First-principles data

Formula, Symmetry, Case, Functional, Remark, Result
CCO adsorbed on the Ru(0001) surface, -, -, RPBE//rev-vdW-DF2, the same calculation in rev-vdW-DF2 missed its lab check, "formation energy referenced to gas-phase CH4, H2O and H2 3.12 eV"
4H-SiC, P63mc, "Mn on Si's site, 4H polytype, charge 0, spin 3/2, on the hexagonal site of Si, about C3v symmetry, nucleus: Si with 4 C at 1.88 to 1.89 Å, 3.09 Å from the atom with the most spin, mean of 6 alike", HSE06, may be spin-contaminated; the isotropic part lacks core polarization, isotropic ²⁹Si hyperfine parameter A_iso -10.6 MHz; anisotropic part b of the silicon-29 hyperfine interaction (where A∥ = a + 2b) -0.73 MHz
"chlorinated monoclinic HfO2(-111), with 2.3 terminal Cl and 6.9 bridging Cl per nm²", -, "etch step *HfCl2 + HCl(g) → *HfCl2-Cl + H (on 1 O) (HCl splitting its H-Cl bond), at a site where one Hf atom starts bonded to O at 1.98, O at 2.03, O at 2.06, O at 2.17, O at 2.31, Cl at 2.42, Cl at 2.73 Å, 1.31 nm² cell", RPBE//r2SCAN+rVV10, not checked against measurements; an adsorbed atom ends beneath the surface; includes the strain of a crowded layer; other bonds change too, "energy of reaction ΔEr for the same dissociation to the most energetically favorable product found (referenced to separated reactants, bonding not necessarily as written) 1.07 eV"
dissociative ionization of gaseous GeCl3(NSi2H6) into GeCl2(NSi2H6) + Cl⁺ + 2 e⁻ by electron impact, -, -, PBE0-D3(BJ)//ωB97X-D3(BJ), not checked against measurements, thermodynamic threshold (T = 0 K) 16.81 eV
layer of Si adatoms on the (100) surface of CoSi with mixed Co-Si termination, -, lateral cell area: 1.17 nm², r2SCAN+rVV10//rev-vdW-DF2, not checked against measurements; lies above a mixture of thinner and denser layers in rev-vdW-DF2; the slab's lower magnetic state isn't used, "adlayer formation energy per adsorbate at 5.1/nm², with gaseous SiH4 and H2 as reference states -0.35 eV; adlayer formation energy per adsorbate at 7.7/nm², with gaseous SiH4 and H2 as reference states -0.36 eV; adlayer formation energy per adsorbate at 10.2/nm², with gaseous SiH4 and H2 as reference states -0.35 eV"
chlorine at the Σ17 (530)[001] symmetric tilt boundary of bcc Mo, -, "substitutional at a Mo site 1.4 Å from the GB plane, one solute per 0.87 nm²", r²SCAN, this method missed its lab check, segregation energy ΔE_seg from a bulk Mo substitutional site (negative if bound) -1.74 eV
bare W(110), -, "trichloro(cyclopentadienyl)hafnium adsorbed on a full inhibitor layer of acetylacetone (enol) (bound by Hacac → C5H7O2* + ½ H2; 2.7 per nm²), 1.48 nm² cell, gas at 10 Pa", transition-state theory on optB88-vdW//r2SCAN+rVV10, not checked against measurements; with estimated vibrations, "log10 θ_mol,eq (fractional, non-reactive) at 250 °C -8.4"
amorphous In-Ga-Zn oxide (In:Ga:Zn = 1:1:2), -, "O atom (bonded to 1 In, 1 Ga and 2 Zn; 3.24 Å from the defect) at interstitial H (charge +1; as a hydroxyl; nearest metals Zn at 2.5 Å, Zn at 2.6 Å, In at 2.7 Å, In at 2.8 Å and Ga at 2.9 Å)", r²SCAN, such values missed their lab check; a learned potential made the glass; includes a lasting rearrangement of the glass, ¹⁷O quadrupole coupling constant (C_Q) 2.58 MHz; asymmetry parameter of the nuclear quadrupole interaction 0.86
gaseous Mg(vinyl)Cl⁻, -, "doublet, anion of: chloro(vinyl)magnesium", ωB97X-D3(BJ), -, zero-point energy 1.123 eV; lowest harmonic vibrational frequency 45 cm-1; largest harmonic wavenumber 3116 cm-1
β-Si3N4(0001) with NH2 and NH coverages of 6.0 and 6.0 nm⁻², -, "band of the symmetric N-H stretch of weakly hydrogen-bonded NH2 bonded to Si (3 modes per cell) at the reacting site before the step N-H* + Hf(OMe)4 → N-Hf(OMe)3* + MeOH, A_cell = 1.5 nm²", r2SCAN+rVV10, -, ⟨d⟩ of the stretching bonds 1.011 Å; axial component of the bond's Cartesian interatomic force constant 41.8 eV/Å²; H···N hydrogen bond distance 2.24 Å
aqueous reaction with reactants NH3 and SiH(SiH3)3 and products Si(NH2)(SiH3)3 and H2, -, "purely implicit solvation in pure water, undissociated molecules at 1 M", ωB97M-V/SMD//B3LYP-D4, checked against only a few measurements, Gibbs free energy of reaction at 25 °C 0.7 kJ mol⁻¹; electronic reaction energy 4.8 kJ mol⁻¹
bixbyite indium oxide, -, "vacancy–Ga defect pair (V_In–Ga_In), charge 0, spin 1/2, on the In site with 6 O at a mean 2.19 Å and the In site with 6 O at a mean 2.19 Å, about C1 symmetry, nucleus: In with 6 O at 2.09 to 2.49 Å, 2.49 Å from the atom with the most spin", HSE06, the isotropic part lacks core polarization, smallest-magnitude principal value of the ¹¹⁵In hyperfine tensor -29.3 MHz; principal ¹¹⁵In hyperfine coupling constant of intermediate magnitude -30.7 MHz; ¹¹⁵In HFC tensor principal value of greatest magnitude -31.7 MHz